Simulation summary

Task: estimate the r2SCAN+rVV10 result for LiSr<sub>6</sub>CoTa<sub>4</sub>O<sub>18</sub> (P-3).
Answer: density 7.18 g/cm³, energy above competing phases -3 meV/atom and cohesive energy 6.59 eV/atom

As measured, Bi2O2(TeO3) (Aem2) has a density of 7.78 g/cm³ (smirnite, specific gravity).
Q: What does r2SCAN+rVV10 give for smirnite (Bi<sub>2</sub>O<sub>2</sub>(TeO<sub>3</sub>))?
A: The density is 7.97 g/cm³, the energy above competing phases is -14 meV/atom and the cohesive energy is 4.06 eV/atom.

Task: estimate the DFT (r2SCAN) result for Y<sub>3</sub>AlPo<sub>6</sub> (Cmc2<sub>1</sub>).
Answer: density 7.23 g/cm³, energy above competing phases 77 meV/atom and cohesive energy 3.93 eV/atom

When SiSe2 (Ibam) is measured, the density is 3.65 g/cm³. When SiSe2 (phase not stated) is measured, the cohesive energy is 3.61 eV per atom (heats of formation).
Task: estimate the r2SCAN+rVV10 result for SiSe<sub>2</sub> (silicon diselenide) (I-42d).
Answer: density 4.03 g/cm³, energy above competing phases -500 meV/atom and cohesive energy 3.91 eV/atom

Q: What does DFT (r2SCAN) give for BaNd<sub>3</sub>CuTe<sub>4</sub> (R3m)?
A: The density is 6.56 g/cm³, the energy above competing phases is 214 meV/atom and the states at Fermi level is 0.42 per eV per atom.

Task: estimate the DFT (r2SCAN) result for Ni<sub>5</sub>Ag<sub>7</sub>Zn<sub>2</sub>Al<sub>2</sub>Ge<sub>2</sub> (P4/mmm).
Answer: density 8.86 g/cm³, cohesive energy 3.58 eV/atom and states at Fermi level 0.365 per eV per atom

Task: estimate the r2SCAN+rVV10 result for Ba2AgAsTe (P63/mmc).
Answer: density 5.87 g/cm³, energy above competing phases 21 meV/atom and cohesive energy 4.03 eV/atom

Task: estimate the DFT (r2SCAN) result for Ca<sub>3</sub>AlO (Pm-3m).
Answer: density 2.42 g/cm³, energy above competing phases 13 meV/atom, cohesive energy 3.94 eV/atom and states at Fermi level 0.54 per eV per atom